Computed values

[r2SCAN meta-GGA] VZrO4 (C2/m): largest on-site spin moment = 0.794 μB
[HISS] Al3Y2Si2 (C2/m): electronic density of states near the Fermi level (within about 0.2 eV) = 0.229 states/eV per atom
[DFT (PBEsol)] InPtRhSc, (100) film, approx. thickness 11 Å, Sn instead of the outermost In: ⟨d_NN⟩ = 2.714 angstrom, thickness between the outermost atoms = 8.999 angstrom, substituent–host nearest-neighbor distance in the film = 2.722 angstrom
[rev-vdW-DF2] SrGe2I5Br (Cm): formation energy = -1.11 eV atom⁻¹
[TASK] (10-10)-oriented α-uranium trioxide surface (P-3m1), d_slab = 19.5 Å: ionization potential = 7.54 eV
[r2SCAN+rVV10] NaKTeBr6 (P312): formation energy = -1.25 eV atom⁻¹
[HSE06 hybrid DFT] (001)-oriented InCa3N3 surface (Cmcm), d_slab = 5.0 Å: ⟨d_NN⟩ = 2.198 angstrom, z_max − z_min of the slab's atomic positions = 2.917 angstrom, minimum distance between any two atoms = 2.124 angstrom
[r2SCAN meta-GGA] Ba5SrLu4O10Te2 (I4mm) (remark: doubtful): hole conductivity effective mass (directional harmonic mean) = 0.718 mₑ
[DFT (PBEsol)] W2PtPd3 (Pmm2): electronic density of states near the Fermi level (within about 0.2 eV) = 0.563 states/eV per atom, VRH shear modulus G = 131.7 GPa, E_VRH = 342.3 GPa, Poisson's ratio ν_H in the Hill approximation = 0.299, longitudinal sound velocity v_l (polycrystalline) = 5.260 km/s, transverse acoustic velocity v_T in polycrystalline form = 2.816 km/s
[MACE-MPA-0 (machine-learned potential)] KYIn2Br6 (R3), neutral Y-on-In antisite (site 2 of 2), 30-atom cell, from the pure elements: ΔE_f = -0.67 eV
[r2SCAN meta-GGA] SnGaPt4 (P4/mmm): lattice parameter a = 3.969 angstrom, cell parameter along the c axis = 6.828 angstrom
[r2SCAN meta-GGA] In2CuPt9 (P4/mmm), neutral carbon in an interstitial position (C_i), calculated in a cell of 24 atoms: largest displacement of a host atom = 0.130 angstrom